Calculated properties

When the point defect Sn_Sb^0 in Sn2BiSbSe5 (space group Cm) (36 atoms per supercell, pure elements as reference) is calculated with DFT-PBEsol, the defect formation energy is -0.42 eV.
We ran hybrid DFT (HSE06) on a neutral Ni vacancy (next to 2 Fe, 2 Mn, 4 Ni and 4 Pd) in Mn2FePd3Ni6 (space group Amm2) (24-atom cell, from the pure elements) (remark: doubtful: it includes the strain energy of another functional's geometry) and found that its defect formation energy is 1.79 eV.
We ran mBEEF on the point defect Mg_Zn^0 in Mg6ZnGa (space group C2/m) (32 atoms per supercell, pure elements as reference) (remark: doubtful: it includes the strain energy of another functional's geometry) and found that its defect formation energy is 0.13 eV.
We ran PET-OMat-S (machine-learned potential) on a neutral Sn vacancy in YAl4Sn (space group F-43m) (48-atom cell, from the pure elements) and found that its defect formation energy is 0.87 eV.
We ran hybrid DFT (HSE06) on the point defect V_F^0 in sodium hydrogen difluoride (NaHF2) (space group Pnnm) (32 atoms per supercell, pure elements as reference) (remark: doubtful: it includes the strain energy of another functional's geometry) and found that its defect formation energy is 6.61 eV.
We ran optB88-vdW on a neutral Y vacancy in YNiAl4 (space group P21/m) (24-atom cell, from the pure elements) (remark: doubtful: it includes the strain energy of another functional's geometry) and found that its defect formation energy is 2.96 eV.
We ran PET-OMAD-S (machine-learned potential) on the point defect V_Se^0 (site 2 of 4) in Cd4ZnSe4Te (space group Cm) (30 atoms per supercell, pure elements as reference) and found that its defect formation energy is 2.64 eV.
When the point defect V_Ge^0 in Li2CdGe (space group Fm-3m) (32 atoms per supercell, pure elements as reference) is calculated with LAK (remark: doubtful: it includes the strain energy of another functional's geometry), the defect formation energy is 0.57 eV.
We ran r2SCAN+SOC on the point defect V_Zr^0 in ZrGa2Al (space group I-4m2) (36 atoms per supercell, pure elements as reference) and found that its defect formation energy is 3.21 eV.
When a neutral Ni-on-Si antisite in Hf2NiSi2 (space group P4/mbm) (30-atom cell, from the pure elements) is calculated with hybrid DFT (HSE06) (remark: doubtful: it includes the strain energy of another functional's geometry), the defect formation energy is 0.86 eV.
We ran optPBE-vdW on a neutral Te vacancy (site 1 of 2) in Y8BTe4S3 (space group R-3m) (32-atom cell, from the pure elements) (remark: doubtful: it includes the strain energy of another functional's geometry) and found that its defect formation energy is 3.70 eV.
When the point defect Si_Zn^0 (4-fold site) in MgZn3Si2O8 (space group Imm2) (28 atoms per supercell, pure elements as reference) is calculated with DFT (r2SCAN), the defect formation energy is 2.96 eV.
We ran hybrid DFT (HSE06) on the point defect Cd_Sn^0 in PbCdSnS3 (space group P3m1) (24 atoms per supercell, pure elements as reference) and found that its defect formation energy is -0.51 eV.
We ran DFT-PBEsol on the point defect V_N^0 (site 1 of 2) in Y4ZnN3 (space group P6_3/mmc) (48 atoms per supercell, pure elements as reference) and found that its defect formation energy is 3.82 eV.
We ran DFT (r2SCAN) on the point defect H_i^0 in Hf4O (space group R-3) (O-rich limit, 30-atom supercell) and found that its defect formation energy is -0.37 eV.
We ran DFT-PBEsol on the point defect Ge_Si^0 (site 4 of 4) in Ge7Si4C (space group Cm) (36 atoms per supercell, pure elements as reference) and found that its defect formation energy is -0.01 eV.